Computed values

crystal & space group & theory & remark & energy of formation [eV per atom] \\
\hline
Pb4CdTeSe4 & I4/m & DFT (PBEsol) & - & -0.5 \\
CaLiAuAl & Cmc2_1 & DFT (r2SCAN) & - & -0.6 \\
BaSr2Pb3Se4S2 & C2 & DFT (LDA) & doubtful: it includes the strain energy of another functional's geometry & -1.3 \\
HfNbTi2C4 & Pmm2 & PET-OMAD-S (machine-learned potential) & - & -0.9 \\
RhNi4Al5 & P4/mmm & DFT (PBEsol) & - & -0.8 \\
BiSb3SSeTe4 & Cm & SevenNet-0+D3(BJ) (machine-learned potential) & - & -0.2 \\
ZrNb2Al & P4/mmm & PET-OMAD-S (machine-learned potential) & - & -0.1 \\
In2GaAlP4 & Amm2 & r2SCAN+D4 & doubtful: it includes the strain energy of another functional's geometry & -0.5 \\
Hf2Nb2In & I4/mmm & DFT (PBEsol) & - & -0.1 \\
ZrTi3Zn4 & P4mm & DFT (r2SCAN) & - & -0.2 \\
Ga4AlSb4As & I-4m2 & MACE-MPA-0 (machine-learned potential) & - & -0.2 \\
Pd5Pb & C2/m & DFT (r2SCAN) & - & -0.2 \\
Mg2ZnSi & Amm2 & DFT (LDA) & - & -0.1 \\
HfWTi2Si4 & Pmm2 & MS-PBEl & doubtful: it includes the strain energy of another functional's geometry & -0.3 \\
Al4N2PAs & I-42m & WC & - & -0.8 \\
Sn3Si5 & I-42m & DFT (PBEsol) & - & 0.1 \\